Calculations on barium indate (No. 46) with r2SCAN meta-GGA yield a median optical transition energy of 8.174 eV.
Calculations on MnRuI6 (C2/m) with HSE06 hybrid DFT yield a maximum atom-resolved spin moment of 4.496 μB.
Calculations on Al2STe2 (No. 44) with PET-OMat-S (machine-learned potential) yield a volume per atom of 30.5 Å3/atom.
With PET-OMAD-S (machine-learned potential), we obtain for Zr3InN2 (P63/mmc) a volume per atom of 15.2 Å3/atom.
With r2SCAN+rVV10, we obtain for Sn2As2Te5 (No. 164) a volume per atom of 29.7 Å3/atom.
Calculations on CBr3F3Ge (No. 12) (at 1 GPa) with optB88-vdW yield a conduction-band effective mass of 1.63 m_e.
Calculations on the strontium palladium iron phosphide SrPdFeP2 (No. 22) with r2SCAN meta-GGA yield a density of states within about 0.4 eV of the Fermi energy of 0.454 states/eV per atom and a maximum atom-resolved spin moment of 2.539 μB.
With BLYP, we obtain for RuPtGeSi (No. 6) a calculated band-gap energy of 0.00 eV.
Calculations on the niobium cobalt silicide NbCo3Si2 (No. 123) with GAM yield a magnetic moment of 0.18 μ_B/atom.
With mBEEF, we obtain for lead zirconate (No. 148) a calculated band-gap energy of 3.27 eV.
With MACE-MPA-0 (machine-learned potential), we obtain for the indium gallium nitride InGa4N5 (No. 8) a lowest optical phonon frequency at Γ (imaginary shown as negative) of 102.0 1/cm.
With PET-MAD-S 1.6+D3(BJ) (machine-learned potential), we obtain for Rb2I3BrF2 (No. 38) (Amm2 order with 0% unlike pairs) (remark: doubtful) a highest phonon frequency at q = 0 for the cell used in the calculation of 305.6 1/cm and an energy relative to the I4mm ordering of 17.54 meV per atom.
Calculations on the cesium rubidium potassium antimonide Cs4RbKSb2 (No. 187) with TPSS yield a calculated band-gap energy of 0.33 eV.
Calculations on indium antimonide (No. 194) (at 1 GPa) with WC yield a density of states within about 0.2 eV of the Fermi energy of 0.523 states/eV per atom and an enthalpy difference with respect to the B1 phase of 32.98 meV per atom.
With r2SCAN+rVV10, we obtain for the Ta-V-Ni compound Ta3VNi2 (No. 42) a heat of formation of -0.17 eV/atom.
Calculations on the Cr-Ru-Rh compound CrRu2Rh6 (No. 12) (+2.4% biaxial strain in the (001) plane) with SevenNet-0 (machine-learned potential) yield a volume per atom of 14.4 Å3/atom.
Calculations on Zn5Hg3S6Te2 (No. 156) (-1% uniaxial strain along [0001]) with r2SCAN meta-GGA yield a unit-cell parameter a of 4.089 Å, a unit-cell edge length c of 26.52 Å, a density of 5.950 g/cm^3, a ⟨d_NN⟩ of 2.416 Å, a minimum first-shell coordination distance d_min of S of 2.296 Å and a distance from S to its farthest first-shell neighbor of 2.553 Å.
Calculations on the Ba-Rh-Ru-Sn compound BaRhRuSn2 (No. 129) with MS-B86bl yield a volume per atom of 23.2 Å3/atom.
Calculations on MgLaPS (No. 166) with B3PW91 yield a calculated band-gap energy of 2.47 eV.
Calculations on the Sc-Pd-Ga compound Sc2PdGa2 (No. 127) with r2SCAN meta-GGA yield a density of states within about 0.2 eV of the Fermi energy of 0.597 states/eV per atom, a Hill shear modulus of 50.85 GPa, a Young's modulus E in the Hill approximation of 131.0 GPa, an elastic constant C11 of 150.0 GPa, an elastic constant C12 of 112.1 GPa and an elastic constant C13 of 65.89 GPa.
With AM05, we obtain for the W-Ir-Rh-Al compound W2IrRh3Al2 (No. 63) a calculated band-gap energy of 0.00 eV.
With r2SCAN+D3(BJ), we obtain for C12H16NiO2S8 (No. 2) a unit-cell parameter a of 7.602 Å, a lattice parameter b of 8.013 Å, a unit-cell edge length c of 8.758 Å, a density of 1.794 g/cm^3, a ⟨d_NN⟩ of 1.297 Å and a minimum first-shell coordination distance d_min of C of 1.088 Å.
Calculations on the Ti-Co-Cu-Al compound Ti4CoCu8Al3 (No. 123) (+0.8% biaxial strain in the (001) plane) with HISS (remark: doubtful: the cells may be in different spin or electronic states, so their differences needn't come from the stated change) yield a density of states within about 0.4 eV of the Fermi energy of 0.356 states/eV per atom, a spin polarization around the Fermi energy of 8.45 % and a maximum atom-resolved spin moment of 2.362 μB.
Calculations on RhCo3Y2B4C2 (No. 21) with DFT (PBEsol) (remark: doubtful: the average over energy may be far from the value at the Fermi level itself, and can even change the other way) yield a density of states within about 0.4 eV of the Fermi energy of 0.691 states/eV per atom.